PtSi thermal ALD (Pt(PF<sub>3</sub>)<sub>4</sub> → SiH<sub>3</sub>CH<sub>3</sub> pulse sequence) on PtSi(011) (Si-terminated, b < a < c), doses: 10 Pa for 2 s then 100 Pa for 10 s, with 5 s purges
functional: a mean-field microkinetic model on r²SCAN+rVV10//rev-vdW-DF2 (worse than guessing on published processes)
remark: this model missed its lab check; growth from the precursor alone may be false; saturation is unsure, as dense layers rebuild the surface; no growth of PtSi, with solid C favoured; that may be false, as this functional puts deposition too far uphill; not yet steady
net areal density of Pt atoms added per cycle at 300 °C: 0.00 atoms/nm²
net areal density of Si atoms added per cycle at 300 °C: 0.00 atoms/nm²